Computed values

Y2O3, (100) film, about 11 Å thick, with Se for the outermost O | HSE06@PBE | ionization energy: 5.27 eV
rutile HfO2 (100), film 4.9 angstroms in thickness | HSE06@PBE | ionization energy: 8.91 eV
trigonal GeSi2 (11-20) (#156), slab thickness 7.8 Å, H-passivated | HSE06@PBE | ionization energy: 5.03 eV
trigonal ordered AlP0.5As0.5 (11-20) (#156), film 9.8 angstroms in thickness | PBEsol | ionization energy: 5.60 eV
SiO2, slab cut parallel to the (0001) plane, ≈13 Å thick, O → Se substitution at the outermost O sites | LDA | ionization energy: 6.57 eV
trigonal ordered Sc0.5Al0.5N (11-20) (#156), film 5.0 angstroms in thickness | PBE | ionization energy: 4.24 eV
Zn2PBr (P3m1), sheet, 4 layers | MS2 (remark: doubtful) | ionization energy: 3.85 eV
monoclinic YAl3N4 (100) (#12), film 14.8 angstroms in thickness | PBEsol | ionization energy: 3.73 eV
trigonal ordered HgS0.5Se0.5 (11-20) (#156), film 8.7 angstroms in thickness | HSE03 | ionization energy: 6.06 eV
rhombohedral ScAlO3 (11-20) (#161), film 10.2 angstroms in thickness | PBE | ionization energy: 6.68 eV
trigonal InGaAlP3 (11-20) (#156), film 5.9 angstroms in thickness | PBE | ionization energy: 5.39 eV
trigonal In2GaAlN4 (11-20) (#156), film 8.4 angstroms in thickness | r2SCAN+D3(BJ) | ionization energy: 5.50 eV
hexagonal BP (#187), freestanding sheet, 3 monolayers | HSE06@PBE | ionization energy: 5.29 eV
HfTiO4 (P2/c), (001) surface, 10.1 Å film | PBEsol | ionization energy: 6.06 eV
In3NPAs (Cm), (010) surface, 8.1 Å film | PBE | ionization energy: 5.12 eV
Sc2BiSbSe4Te2 (Cm), sheet, 1 layer | LAK (remark: doubtful) | ionization energy: 4.55 eV
rhombohedral ordered InP0.5Sb0.5 (11-20) (#160), film 8.9 angstroms in thickness | PBE | ionization energy: 4.85 eV
MgNb2O6 (P-421m), (100) surface, 7.1 Å film | PBE | ionization energy: 7.78 eV
rhombohedral InGaSSe (#160), freestanding sheet, 3 monolayers | r2SCAN+D3(BJ) (remark: doubtful) | ionization energy: 6.40 eV
orthorhombic Nb2O5 (010) (#59), film 19.3 angstroms in thickness | PBE | ionization energy: 5.79 eV; vs observed: Nb2O5 (phase not stated): ionisation energy = 7.79 eV
orthorhombic ordered W0.5Mo0.5Te2 (#51), freestanding sheet, 2 monolayers | PBEsol | ionization energy: 4.73 eV
CdS, (110) film, about 10 Å thick, with Te for the outermost S | LAK | ionization energy: 5.06 eV
AlN, slab cut parallel to the (110) plane, ~11 Å thick | PBEsol | ionization energy: 5.64 eV
hexagonal SiC (#187), freestanding sheet, 1-layer-thick film | LDA | ionization energy: 5.27 eV; vs observed: SiC (cubic, F-43m): ionisation energy = 7 eV (photoemission threshold)